{"formula": "PdAg₃Ca₃Sr", "sg": "Pmm2", "xc": "GGA-PBEsol", "remark": "doubtful", "mixing energy relative to SrCa₃Pd₄ and SrCa₃Ag₄ in the P4/mmm structure [meV atom⁻¹]": -4.050}